Simulation summary

According to LAK ΔSCF on r²SCAN geometries, an O atom (neighbours Ga at 1.92 Å (which has 4 O), In at 2.12 Å (5 O), In at 2.15 Å (5 O); 2.53 Å from the defect) at an O vacancy (charge 0; the missing O was bonded to 3 Ga; nearest metals Ga at 1.5 Å, Ga at 1.7 Å, Ga at 2.5 Å, In at 3.0 Å and Ga at 3.3 Å) in a-In-Ga-O (cation ratio In:Ga = 1:1) (remark: not checked against measurements; a learned potential made the glass) has an O 1s core-level binding energy shift relative to the O average in the defect-free film of -0.31 eV.
According to DFT-PBEsol, randomly placed Si vacancies in TiSi (Pnma) (12.0 per 100 lattice sites, or 24% of the Si sites) (remark: the lattice partly rebuilt itself on relaxing; a cell changed shape, which a film might not allow; not fully relaxed) has a DOS at E_F of 0.85 states/(eV atom).
According to optB88-vdW//rev-vdW-DF2, the reaction 4 Ru(tmm)(CO)3(g) + 95/3 Al(CH3)3(g) + 16/3 H2(g) → Ru4Al13(s) + 56/3 AlH(CH3)2(g) + 8 C2H2(g) + 12 CO(g) + 173/3 CH3(g) (tmm: trimethylenemethane) (remark: this method missed its lab check, putting depositions too far uphill) has an electronic contribution to the reaction energy of 129.63 eV, a reaction free energy at 200 °C with each gas at 1 bar of 84.44 eV, a reaction free energy at 300 °C with each gas at 1 bar of 76.53 eV and a reaction free energy at 400 °C with each gas at 1 bar of 68.70 eV.
At the DFT-PBEsol level, w-GaN with 33.3% Sc on the cation sublattice, ordered as complete columns parallel to c (fully relaxed Ga32Sc16N48 supercell) (remark: the same calculation in r2SCAN+rVV10 missed its lab check) shows an in-plane optical dielectric constant (perpendicular to c) of 6.26 and an electronic contribution-only relative permittivity ε_∞,33, 3 ∥ c of 6.36.
At the DFT-r2SCAN level, an In atom (bonded to 5 O; to 6 O without the defect; 3.63 Å from the defect) at interstitial H (charge -1; as a hydroxyl; nearest metals Zn at 2.2 Å, In at 2.4 Å, In at 2.6 Å, In at 2.7 Å and Ga at 3.0 Å) in a-In–Ga–Zn–O with cation ratio In:Ga:Zn = 3:1:2 (remark: such values missed their lab check, which had only other elements; a learned potential made the glass; metals trap two of the electrons, and in HSE06 such forms are almost never as stable as charge +1) shows a C_Q(¹¹⁵In) of -191 MHz and a quadrupolar asymmetry of 0.71.
At the DFT-r2SCAN level, a Zn atom (bonded to 4 O; 3.88 Å from the defect) at an O vacancy (charge 0; the missing O was bonded to 4 Zn; nearest metals Zn at 1.4 Å, Zn at 1.7 Å, Zn at 2.1 Å, Zn at 2.5 Å and Zn at 3.6 Å) in amorphous In-Zn oxide (In:Zn = 1:5) (remark: not checked against measurements; a learned potential made the glass; with the core hole its sign may differ) shows an initial-state ΔBE(Zn 1s) vs. the Zn mean in the defect-free film of -0.21 eV and a Zn 1s binding energy shift in the initial-state approximation, relative to the same atom without the defect of 0.39 eV.
At the RPBE//rev-vdW-DF2 level, the reaction MoO2Cl2(g) + 3/8 (CH3)2NNH2(g) → Mo(s) + 3/4 CO2(g) + 3/8 N2(g) + 2 HCl(g) + 1/2 H2O(g) (remark: this method missed its lab check, putting depositions too far uphill) shows an electronic contribution to the reaction energy of 1.39 eV, a reaction free energy at 200 °C with each gas at 1 bar of -0.21 eV, a reaction free energy at 300 °C with each gas at 1 bar of -0.50 eV and a reaction free energy at 400 °C with each gas at 1 bar of -0.79 eV.
According to PBE0-D3(BJ)/SMD//B3LYP-D4, In–N bond scission in InCl2(H2O)-NH2, a molecular model of InN, via acidic hydrolysis with H3O⁺ in water (3 additional explicit water molecules, 1 M etchant, hydrolysis) (remark: this method missed its lab check; the change with temperature is unreliable; the metal has fewer neighbors than in many solids, so may react far more easily than its film; the metal may hold too few waters; ωB97M-V's barriers on metals are below measured ones) has a lg(k/s⁻¹) per bond from Eyring theory at 80 °C and c(etchant) = 1 mol/L of 4.0 and a lg(k/s⁻¹) per bond from Eyring theory at 160 °C and c(etchant) = 1 mol/L of 5.6.
According to r²SCAN+rVV10 + SOC, Fe_Mo point defect in suspended monolayer 2H-MoTe2 (remark: such values missed their lab check) has a double donor level (2+/+) above E_v of -0.58 eV, a double donor level (2+/+) below E_c of 1.61 eV, a (+2/+1) transition level referenced to vacuum of -5.52 eV, a donor level (+/0) above E_v of 0.04 eV, a donor level (+/0) below E_c of 1.00 eV and a (+1/0) transition level referenced to vacuum of -4.90 eV.
At the BEEF-vdW on rescaled rev-vdW-DF2 geometries level, one N atom filling a single Co vacancy 3.0 Å beneath the Co/Si-terminated (100) facet of CoSi (relaxed N position: off-site) (remark: the same calculation in rev-vdW-DF2 missed its lab check on pure metals; the clean slab may be magnetic) shows a N_Co defect formation energy with chemical potentials from gas-phase NH3 minus 3/2 H2 for N and the ferromagnetic elemental solid for Co of 3.75 eV.
According to DFT-PBEsol, rutile-phase TiO2 containing 2 Al in place of Ti and 1 vacant O site per 16 formula units (single SQS, zero stress, space group Cm, ideal rutile axes with a ≤ b) (remark: the same calculation in PBEsol on the r2SCAN+rVV10 structure missed its lab check) has a high-frequency dielectric constant along a of 6.28, a high-frequency dielectric constant along b of 6.28 and an electronic (ion-clamped) permittivity along c of 7.46.
At the LAK on r²SCAN geometries level, an In atom (bonded to 6 O; 3.86 Å from the defect) at an O vacancy (charge +2; the missing O was bonded to 3 In; nearest metals In at 1.7 Å, In at 2.3 Å, In at 2.4 Å, In at 3.1 Å and In at 3.3 Å) in a-In–Ga–Zn–O with cation ratio In:Ga:Zn = 10:1:1 (remark: such values missed their lab check, which had only other elements; a learned potential made the glass; includes a lasting rearrangement of the glass; the sign means little, as η is near 1) shows a C_Q(¹¹⁵In) of -170 MHz.
According to HSE06 on r²SCAN+rVV10 geometries, a free-standing (100) film of 4 cation layers cut from polar orthorhombic (Pca21) Hf0.5Zr0.5O2 (polar axis c, Hf and Zr in alternate planes, in-plane lattice relaxed, with areas as cut, bare, faces named by its polarization as cut) (remark: not checked against measurements) has a bulk energy difference ΔE, parent phase minus monoclinic (P21/c) phase of 66.5 meV per cation.
According to PBEsol ΔSCF on r²SCAN+rVV10 geometries, a surface Hf atom (bonded to 6 O, and to N of the adsorbate; 1.8 Å below the adsorbate-free surface's top heavy atom; one of 2 alike) beside the adsorbed product of the step O-H* + Hf(NEtMe)4 → O-Hf(NEtMe)3* + HNEtMe on hydroxylated monoclinic HfO2(-111), with 2.3 terminal OH and 2.3 bridging OH per nm² (coverage 0.76 per nm²) (remark: its lab check passed, but had no case like this; its calibration, in a metal, may not carry over; the product may have lower forms; less sure for a transition metal in a compound) has an E_B(Hf 4f7/2) (adsorbate-free surface E_vac = 0, calibrated to one experimental line) of 20.91 eV.
At the transition-state theory on HSE06-D3(BJ)//r²SCAN+rVV10 with a CCSD(T) cluster correction level, the etch step (*Si)3Si• + HBr(g) → (*Si)3SiBr + H(g) (the dangling bond taking Br from HBr) on (111)-oriented silicon in which every top surface atom carries one H atom (A_cell = 1.15 nm²) (remark: this method missed its lab check on barriers; semilocal DFT tends to lower or remove radicals' barriers) shows a log10 reaction rate (s⁻¹ per free site, from gas, 1 Torr, 25 °C) of -2.6, a log10 reaction rate (s⁻¹ per free site, from gas, 1 Torr, 250 °C) of 0.2, a log10 reaction rate (s⁻¹ per free site, from gas, 1 Torr, 600 °C) of 1.9, a decadic logarithm of the barrier-crossing rate constant in s⁻¹ from the adsorbed state at 25 °C of 4.9 and a decadic logarithm of the barrier-crossing rate constant in s⁻¹ from the adsorbed state at 250 °C of 8.7.
According to HSE06 on r²SCAN geometries, an In atom (bonded to 6 O; 2.98 Å from the defect) at an O vacancy holding two H (charge +2; as one H on metal and a hydroxyl; the missing O was bonded to 2 Ga and 1 Zn; nearest metals Ga at 1.9 Å, Ga at 2.0 Å, Zn at 2.9 Å, Ga at 3.3 Å and Ga at 3.3 Å) in a-In–Ga–Zn–O with cation ratio In:Ga:Zn = 1:3:2 (remark: such values missed their lab check, which had only other elements; a learned potential made the glass) has a C_Q(¹¹⁵In) of 321 MHz.
At the LAK on r²SCAN geometries level, an O atom (bonded to 2 In and 1 Zn; to 2 In and 2 Zn without the defect; 1.77 Å from the defect) at interstitial H (charge -1; as a hydroxyl; nearest metals Zn at 2.6 Å, In at 2.8 Å, In at 2.9 Å, In at 3.1 Å and In at 3.1 Å) in a-In–Ga–Zn–O with cation ratio In:Ga:Zn = 5:1:3 (remark: such values missed their lab check; a learned potential made the glass; metals trap two of the electrons, and in HSE06 such forms are almost never as stable as charge +1; includes a lasting rearrangement of the glass) shows an electric quadrupole coupling constant C_Q of the O-17 nucleus of 3.27 MHz.
At the ωB97M-V/C-PCM//B3LYP-D4 level, In–As bond scission in InCl2(H2O)-AsH2, a molecular model of InAs, via acidic hydrolysis with H3O⁺ in water (3 additional explicit water molecules, 1 M etchant, hydrolysis) (remark: this method missed its lab check; the metal has fewer neighbors than in many solids, so may react far more easily than its film; the metal may hold too few waters; ωB97M-V's barriers on metals are below measured ones) shows a Gibbs free energy of activation ΔG‡ at 25 °C for the greatest climb from the reactants or any previously reached minimum of 91.2 kJ/mol and a lg(k/s⁻¹) per bond from Eyring theory at 25 °C and c(etchant) = 1 mol/L of -3.2.
At the DFT-PBEsol level, the bcc Mo(110) / 3.1 O atoms per nm² / hcp Ru(0001) junction (lower crystal first, 14:15 ratio of surface cells, max. strain 1.4%, 11° between close-packed directions of adjacent crystals) (remark: the same calculation in r2SCAN missed its lab check; an idealized interface) shows a smallest work of separation among the possible fracture planes of 4.17 J/m2.
According to r²SCAN on r²SCAN+rVV10 geometries, a surface Rh atom (bonded to 9 Rh, and to N of the adsorbate; 0.2 Å above the adsorbate-free surface's top heavy atom; one of 2 alike) beside the adsorbed product of the step Hf(NMe2)4 → Hf(NMe2)3* + NMe2* on uncovered (111) face of rhodium (1.01 nm⁻² coverage) (remark: the product may have lower forms) has a ground-state q_Bader(Rh) of 0.09 e, a final-state partial charge on Rh from Bader analysis, including the charge of the core hole of -0.03 e and an initial-state Rh 3d5/2 CLS range over like atoms (max − min) of 0.15 eV.
According to r²SCAN with semicore states, an O atom (bonded to 2 In and 2 Zn at 1.97 to 2.19 Å) in amorphous InGaZnO4 quenched at 270 K/ps (defect-free, melt-quenched sample 2) (remark: such values missed their lab check; a learned potential made the glass) has an electric quadrupole coupling constant C_Q of the O-17 nucleus of -2.43 MHz.
According to RPBE//rev-vdW-DF2, CHNH* → CH* + NH* on Al/Ir-terminated IrAl(110) (remark: not checked against measurements) has a surface reaction energy ΔE, each adsorbate in its own cell of 0.31 eV.
At the ωB97M-V//ωB97X-D3(BJ) level, the gas-phase dissociative ionization e⁻ + MoMeCl2 → MoCl2 + CH3⁺ + 2 e⁻ (remark: not checked against measurements) shows a thermochemical threshold E_th(0 K) of 12.20 eV.
According to r²SCAN + SOC, rock-salt YAs (Fm-3m) (r2SCAN structure) has a ρλ at constant λ of 104 ×10⁻¹⁶ Ω m².
At the transition-state theory on optB88-vdW//r²SCAN+rVV10 (no better than guessing on published processes) level, the initial uptake of HfCl4 after the inhibitor trimethoxy(propyl)silane (100 Pa; a full layer wherever it stays) on clean Pt(111) compared with amorphous SiO2 with an OH density of 4.1 nm⁻² (precursor pressure of 10 Pa) (remark: r2SCAN+rVV10 missed its lab check on sticking probabilities; first steps on ideal surfaces, not a film's selectivity; one patch of a glass that a learned potential made; the limits are for a further step that takes 1 s or no time; the slab has a lower form; this approach missed its lab check on selectivity; uptake on Pt(111) is rough) shows a minimum log10 ratio of the uptake rate on Pt(111) to that on SiO2 at 150 °C of -5.4, a minimum log10 ratio of the uptake rate on Pt(111) to that on SiO2 at 250 °C of 4.7, a minimum log10 ratio of the uptake rate on Pt(111) to that on SiO2 at 350 °C of 2.2, an upper limit of the log10 uptake-rate ratio Pt(111)/SiO2 at 150 °C of 0.0, an upper limit of the log10 uptake-rate ratio Pt(111)/SiO2 at 250 °C of 7.7 and an upper limit of the log10 uptake-rate ratio Pt(111)/SiO2 at 350 °C of 7.3.
According to DFT-r2SCAN, AlNi (Pm-3m) (under uniaxial tension along [211], all other stress components relaxed) (remark: this method missed its lab check) has an ideal tensile strength (ITS, first local maximum in true stress) of 16.8 GPa and a σ_ideal/E of 0.075.
At the PBE0-D3(BJ)//ωB97X-D3(BJ) level, the gas-phase reaction between In(CH3)3 and atomic H yielding In(CH2)(CH3)2 and H2 by abstraction shows a Δ_rH(298 K) of -8.1 kJ/mol.
According to r²SCAN ΔSCF, a H interstitial defect paired with a Si-on-Ga substitution (H_{i}–Si_{Ga}) in monoclinic Ga2O3 (charge 0, on the Ga site with 4 O at 1.84 to 1.87 Å, atom: Si with 1 H at 1.55 Å and 4 O at 1.70 to 1.75 Å, part of the defect) (remark: such values missed their lab check; the frozen core may make Si's shifts 10 to 20% too large) has a Si 2p core-level binding energy shift relative to substitutional Si on the Ga site in charge state +1 of -0.88 eV, an initial-state term of ΔE_B(Si 2p) (reference: Si on the Ga site, defect charge +1) of -0.60 eV and a final-state relaxation contribution to the Si 2p BE shift (reference: Si on the Ga sublattice at charge +1) of -0.28 eV.
According to DFT-r2SCAN, polar orthorhombic (space group No. 29) ZrO2 co-substituted with Al (6.25% of cation sites) and Gd (6.25% of cation sites) plus compensating O-site vacancies (3.12% of O sites) (0 GPa, Zr28Al2Gd2O62 quasirandom supercell, single configuration) (remark: not checked against measurements; a more distorted form of the stress-free polar phase is lower) has a unit-cell parameter a of 5.304 Å, a b-axis length of 5.086 Å and a c-axis lattice parameter of 5.108 Å.
According to ωB97M-V//ωB97X-D3(BJ), the gas-phase dissociative ionization e⁻ + CuCl(py) → CuCl + pyridine⁺ + 2 e⁻ (py: pyridine) (remark: not checked against measurements) has a thermochemical threshold E_th(0 K) of 10.96 eV.
According to DFT-r2SCAN, the Ti-Ti pair (Ti on Cu's site) in Cu (Fm-3m) (108-site supercell, 4.40 Å apart, on lattice sites 4.37 Å apart, sharing 2 host neighbours) (remark: this method missed its lab check on indium's pairs in Cu and Ag; the interaction reaches far, so further shells and periodic images may matter) has an E_b (positive if bound) of 0.111 eV.
According to ωB97M-V//PBE0-D3(BJ), the gas-phase reaction Mn(CO)4 → Mn(CO)3 + CO (remark: this method missed its lab check; the functionals disagree widely; a ground state's spin is unsure) has a bond-breaking enthalpy at 298 K of 103.0 kJ/mol, a reaction Gibbs energy, Δ_rG, at T = 298 K and p = 1 bar of 50 kJ/mol, a reaction Gibbs energy, Δ_rG, at T = 500 K and p = 1 bar of 13 kJ/mol and a reaction Gibbs energy, Δ_rG, at T = 700 K and p = 1 bar of -24 kJ/mol.